Computed values

CaPdBi$_{2}$ (No. 129); r2SCAN+rVV10; ρλ figure of merit along the worst transport axis 56.9 ×10⁻¹⁶ Ω m²
MnScInS$_{3}$ (No. 63); DFT (r2SCAN); energy separation to the next valence band of the same spin 0.52 eV
CaNi$_{2}$Al$_{3}$ (No. 191); DFT (r2SCAN); unscreened plasma frequency 4.97 eV; rms Fermi velocity ⟨v_F²⟩^(1/2) 4.83 ×10⁵ m/s; λ × ρ$_{0}$ 11.5 ×10⁻¹⁶ Ω m²; minimum unscreened plasma frequency 4.62 eV; maximum plasma frequency 5.61 eV; product of resistivity and electron mean free path along the most favourable axis 10.3 ×10⁻¹⁶ Ω m²
NaTl$_{2}$SbBr$_{6}$ (No. 14); r2SCAN+rVV10; V$_{zz}$(Sb) -0.94 ×10²¹ V/m²; asymmetry parameter of the electric field gradient at Sb 0.37; magnitude of C$_{Q}$(Sb) 12.3 MHz; highest ν$_{NQR}$(Sb) 3.59 MHz
Cs$_{2}$AgCuBr$_{4}$ (No. 70); r2SCAN+rVV10; electron DOS effective mass 0.36 m0; N$_{c}$ at 300 K 5.3e+18 cm^-3; energy separation between the two lowest conduction bands 0.84 eV; valence-band hole effective mass 19 m0; effective hole mass for density of states calculations 16 m0; N$_{V}$ (300 K) 1.6e+21 cm^-3
Mg2Rh5PdB2 (P4/mbm); DFT (r2SCAN); ρλ figure of merit along the worst transport axis 28.4 ×10⁻¹⁶ Ω m²
Mo$_{4}$Ir$_{5}$Zn (No. 123); DFT (r2SCAN); unscreened plasma frequency 6.56 eV; rms Fermi velocity ⟨v_F²⟩^(1/2) 7.13 ×10⁵ m/s; λ × ρ$_{0}$ 8.59 ×10⁻¹⁶ Ω m²; minimum unscreened plasma frequency 5.03 eV; maximum plasma frequency 7.21 eV; product of resistivity and electron mean free path along the most favourable axis 7.08 ×10⁻¹⁶ Ω m²
KZrSnF$_{7}$ (No. 53); DFT (r2SCAN); energy above the convex hull 0.0 meV atom⁻¹; cohesive energy (E$_{coh}$) 5.01 eV per atom; mass per unit volume 4.11 g cm⁻³; formation energy E$_{f}$ calculated with spin–orbit coupling (SOC) -3.414 eV per atom
Ca$_{2}$Au (No. 62); DFT (r2SCAN); fraction of daylight transmitted by a 10-nm-thick film 42 %; width of the hyperbolic frequency range 0.00 eV; mean ε2 over 800–2500 nm (interband only, no Drude term) 31
TaWB$_{2}$ (No. 26); DFT (r2SCAN) (remark: metallic, and in good metals electrons carry most of the heat); bulk/shear modulus ratio 1.63; longitudinal acoustic velocity 6.34 km/s; transverse speed of sound 3.68 km/s; mean acoustic wave velocity 4.08 km/s; Debye temperature (Θ$_{D}$) 550 K; theoretical minimum κ$_{L}$ 1.6 W/mK
NiS2 (Pnnm); DFT (r2SCAN); bulk modulus K 94 GPa; vs measured: NiS2 (vaesite, Pa-3): bulk modulus = 109 GPa (linear P-V fit to 4 GPa, static compression)
YRhAs (No. 189); DFT (r2SCAN); closest Rh–As contact distance 2.62 Å; closest Y–As contact distance 2.85 Å
C$_{16}$H$_{12}$Cl$_{2}$CuN$_{2}$O$_{6}$ (No. 2); r2SCAN+rVV10; average N Bader charge -1.32 e; average H Bader charge 0.18 e; average Cu Bader charge 1.21 e; average C Bader charge 0.18 e; average O Bader charge -1.11 e; average Cl Bader charge 1.51 e
Sr$_{5}$Fe$_{4}$WO$_{15}$ (No. 12); hybrid DFT (HSE06); maximum absolute site-projected moment within Fe spheres 3.92 Bohr magnetons
PdAg2Au (P4/mmm); DFT (r2SCAN); average Bader volume per Pd atom 16.5 Å^3; average Bader volume per Ag atom 15.6 Å^3; average Bader volume per Au atom 18.9 Å^3
CrPt$_{7}$ (No. 225); DFT (r2SCAN); average volume per atom 15.1 Å^3/atom